Ga7Te10 (R32), neutral Ga vacancy (site 1 of 3), 34-atom cell, Te-rich by PBE+D4 (remark: doubtful: it includes the strain energy of another functional's geometry) → formation energy 1.5 eV